According to MACE-MPA-0 (machine-learned potential), ZrGeO4 [I41/amd] has a shear modulus (Hill average) of 76.68 GPa, a Young's modulus (Hill average) of 202.6 GPa, an elastic constant C11 of 320.9 GPa, an elastic constant C12 of 69.29 GPa, an elastic constant C13 of 135.8 GPa and an elastic constant C33 of 407.3 GPa.
According to rev-vdW-DF2, SnZnSe2 [P3m1, no. 156] has a shear modulus (Hill average) of 13.05 GPa, a Young's modulus (Hill average) of 33.78 GPa, an elastic constant C11 of 69.23 GPa, an elastic constant C12 of 29.09 GPa and an elastic constant C13 of 13.05 GPa.
According to MACE-MPA-0 (machine-learned potential), HfAuZn4 [P6/mmm, no. 191] has a shear modulus (Hill average) of 33.60 GPa, a Young's modulus (Hill average) of 90.68 GPa, an elastic constant C11 of 184.9 GPa, an elastic constant C12 of 73.30 GPa, an elastic constant C13 of 62.95 GPa and an elastic constant C33 of 143.9 GPa.
At the PET-OMat-S (machine-learned potential) level, Sc6ZnS2 [P-62c, no. 190] shows a shear modulus (Hill average) of 25.24 GPa, a Young's modulus (Hill average) of 68.08 GPa, a highest zone-centre vibration of the computed cell of 310.7 cm⁻¹, an energy relative to the P-62m order with 0% unlike pairs of -29.28 meV/atom, a Poisson's ratio (Hill average) of 0.349 and a longitudinal speed of sound in a polycrystal of 5.320 km/s.